Relaxed structures from a DFT study of these cases:
- bis(ethylcyclopentadienyl)ruthenium adsorbed on a full inhibitor layer of (dimethylamino)trimethylsilane (bound by SiMe3(NMe2) → SiC5H14N* + ½ H2; 2.0 per nm²) on bare tetragonal W2N(001), of the β-Mo2N type
- the reaction Ru(EtCp)2 → C14H17Ru* + H* (by C-H scission, on the surface's metal atoms; Ru(EtCp)2 = bis(ethylcyclopentadienyl)ruthenium) at a full inhibitor layer of (dimethylamino)trimethylsilane (bound by SiMe3(NMe2) → SiC5H14N* + ½ H2; 2.0 per nm²) on bare tetragonal W2N(001), of the β-Mo2N type
- bis(ethylcyclopentadienyl)ruthenium adsorbed on a full inhibitor layer of (dimethylamino)trimethylsilane (bound by SiMe3(NMe2) → SiC5H14N* + ½ H2; 2.0 per nm²), less one molecule per cell, on bare tetragonal W2N(001), of the β-Mo2N type
- the reaction Ru(EtCp)2 → C14H17Ru* + H* (by C-H scission, on the surface's metal atoms; Ru(EtCp)2 = bis(ethylcyclopentadienyl)ruthenium) at a full inhibitor layer of (dimethylamino)trimethylsilane (bound by SiMe3(NMe2) → SiC5H14N* + ½ H2; 2.0 per nm²), less one molecule per cell, on bare tetragonal W2N(001), of the β-Mo2N type

They can include metastable forms and reference structures, such as a clean host or a free molecule. Learned potentials proposed many of the starting structures, and made any amorphous part.

A slab (C10H28N34Si2W64, net moment 0.4 μB), relaxed in r2SCAN+rVV10 with the first 48 atoms held:
138
Lattice="12.1025 0 0 0 12.1025 0 0 0 25" pbc="T T F"
W 3.026 0 6
W 9.077 0 6
W 0 3.026 6
W 6.051 3.026 6
W 3.026 6.051 6
W 9.077 6.051 6
W 0 9.077 6
W 6.051 9.077 6
N 4.538 1.513 6.143
N 10.59 1.513 6.143
N 1.513 4.538 6.143
N 7.564 4.538 6.143
N 4.538 7.564 6.143
N 10.59 7.564 6.143
N 1.513 10.59 6.143
N 7.564 10.59 6.143
W 0 0 6.286
W 6.051 0 6.286
W 3.026 3.026 6.286
W 9.077 3.026 6.286
W 0 6.051 6.286
W 6.051 6.051 6.286
W 3.026 9.077 6.286
W 9.077 9.077 6.286
W 1.513 1.513 7.96
W 7.564 1.513 7.96
W 4.538 4.538 7.96
W 10.59 4.538 7.96
W 1.513 7.564 7.96
W 7.564 7.564 7.96
W 4.538 10.59 7.96
W 10.59 10.59 7.96
N 3.026 0 8.103
N 9.077 0 8.103
N 0 3.026 8.103
N 6.051 3.026 8.103
N 3.026 6.051 8.103
N 9.077 6.051 8.103
N 0 9.077 8.103
N 6.051 9.077 8.103
W 4.538 1.513 8.246
W 10.59 1.513 8.246
W 1.513 4.538 8.246
W 7.564 4.538 8.246
W 4.538 7.564 8.246
W 10.59 7.564 8.246
W 1.513 10.59 8.246
W 7.564 10.59 8.246
N 4.527 4.547 10.04
N 1.525 7.554 10.028
N 1.519 1.514 10.055
N 7.556 1.512 10.084
W 3.039 3.038 10.133
W 9.08 3.017 10.146
N 10.597 4.547 10.075
W 6.03 6.034 10.125
W 0.039 6.077 10.122
N 7.558 7.573 10.064
W 2.994 9.047 10.134
W 9.084 9.091 10.138
N 4.53 10.575 10.063
N 10.6 10.596 10.063
W 0.012 12.093 10.113
W 6.055 12.096 10.143
W 3.028 0.005 10.327
W 12.093 3.032 10.324
W 9.071 6.044 10.316
W 6.051 9.083 10.345
W 9.074 12.095 10.348
W 6.042 3.048 10.354
W 3.031 6.069 10.405
W 0.019 9.075 10.363
W 10.556 7.504 11.949
W 4.542 1.499 11.955
W 10.604 1.501 11.975
W 1.465 4.521 11.967
W 7.575 4.546 11.968
W 1.543 10.642 12.032
W 7.561 10.594 11.98
W 7.567 1.522 12.084
W 1.494 1.555 12.055
W 10.536 4.497 12.077
W 4.585 7.578 12.067
W 7.61 7.558 12.057
W 10.544 10.535 12.092
W 4.555 10.665 12.062
W 4.525 4.527 12.153
W 1.416 7.634 12.188
N 12.081 0.004 12.264
N 3.035 3.011 12.3
N 6.094 6.024 12.269
N 12.079 6.023 12.282
N 3.044 9.092 12.272
N 6.076 0.017 12.379
N 9.07 3.001 12.373
N 9.059 9.053 12.355
H 10.709 10.863 14.217
C 4.727 7.523 14.284
H 1.886 0.808 14.449
H 2.348 3.832 14.448
H 7.364 4.822 14.438
C 1.1 7.84 14.367
N 1.684 10.809 14.386
H 3.71 11.402 14.35
N 4.349 4.548 14.455
H 2.51 5.61 14.458
H 5.42 8.313 14.614
H 10.31 9.148 14.623
H 3.45 9.644 14.589
H 0.215 0.23 14.658
H 4.249 2.446 14.671
H 0.284 7.158 14.657
H 3.755 7.787 14.71
H 5.883 3.113 14.775
C 2.919 4.677 14.848
C 3.083 10.634 14.841
C 1.252 0.022 14.903
C 10.947 9.996 14.885
H 1.965 7.507 14.959
C 4.845 3.284 15.054
H 7.693 6.434 15.05
Si 0.644 9.471 15.08
C 7.063 5.552 15.203
Si 5.24 5.995 15.163
H 10.573 10.387 15.839
H 2.807 4.661 15.937
H 3.168 10.787 15.924
H 1.396 0.082 15.988
H 4.747 3.301 16.147
H 7.333 5.114 16.169
C 0.953 9.464 16.939
C 4.734 6.117 16.973
H 3.71 6.474 17.102
H 1.961 9.128 17.189
H 5.392 6.856 17.441
H 0.259 8.748 17.389
H 0.78 10.428 17.425
H 4.85 5.188 17.537
